DFT results

[LAK on r2SCAN geometries] amorphous indium gallium zinc oxide with an atomic ratio of In:Ga:Zn = 1:2:1, H that isn't a hydroxyl's at an O vacancy holding one H (charge 0; with one electron trapped on metals) (remark: not checked against measurements; a learned potential made the glass; such forms are almost never the stable ones; some sites may ionize in a larger cell; some sites have a separate and much higher structure than the next lower charge's): isotropic ¹H hyperfine coupling, mean over the 3 sites where it's bonded to 1 In and 1 Zn = 47 MHz
[HSE06 on r2SCAN geometries] amorphous indium gallium zinc oxide with an atomic ratio of In:Ga:Zn = 1:1:2, H atom (neighbours Zn at 1.61 Å (which has 3 O), Zn at 2.21 Å (4 O), In at 2.34 Å (6 O); nearest O at 2.34 and 2.52 Å) at an O vacancy with one H 4.3 Å away (charge 0; as H on metal; the missing O was bonded to 2 In and 2 Zn; the metals nearest to the vacant site are Zn at 1.9 Å, In at 2.1 Å, Zn at 2.2 Å, Zn at 2.6 Å and Zn at 3.2 Å) (remark: not checked against measurements; a learned potential made the glass; it may ionize in a larger cell; this form is never the stable one in HSE06): isotropic ¹H HFCC = 25.3 MHz, ¹H hyperfine coupling tensor principal component (smallest in magnitude) = 24.5 MHz, ¹H hyperfine coupling tensor principal component (intermediate in magnitude) = 24.7 MHz, ¹H A-tensor principal value (largest by absolute value) = 26.9 MHz
[r²SCAN] amorphous InGaZnO4 of low density (5.24 g/cm³), H that isn't a hydroxyl's at an O vacancy holding one H (charge 0; with one electron trapped on metals) (remark: not checked against measurements; a learned potential made the glass; such forms are almost never the stable ones; some sites may ionize in a larger cell; some sites aren't minima in HSE06; some sites have a separate and much higher structure than the next lower charge's): isotropic ¹H hyperfine coupling, mean over the 6 sites where it's bonded to 1 Ga and 1 Zn = 20 MHz, isotropic ¹H hyperfine coupling, mean over the 9 sites where it's bonded to 1 In and 1 Zn = 94 MHz, isotropic ¹H hfcc, average of the 5 sites where it's bound to 2 Zn = 76 MHz